DFT results

Cs3TeO4F (space group I4/mcm) by DFT-r2SCAN (remark: doubtful: two programs disagree under PBEsol) → mean distance from the Te site to its 4 nearest neighbours 1.826 Å
Hg3Zn2Te5 (space group Cm) by DFT-HSE06 → mean distance from the Te site to its 4 nearest neighbours 2.771 Å
Mg3CdZn2Te6 (space group Cm) by DFT-HSE06 → mean distance from the Te site to its 4 nearest neighbours 2.760 Å
Cu4ZrSnTe6 (space group Cm) by DFT-r2SCAN → mean distance from the Te site to its 4 nearest neighbours 2.660 Å
MgCdZn4Te6 (space group Cm) by DFT-HSE06 → mean distance from the Te site to its 4 nearest neighbours 2.717 Å
AgCu2AsTe3S (space group Cm) by DFT-r2SCAN → mean distance from the Te site to its 4 nearest neighbours 2.643 Å